First-principles data

rubidium cerium uranium sulfide Rb₂Ce₂US₆ (space group C2/m, monoclinic); r2SCAN+rVV10; electron effective mass: 14.00 m_e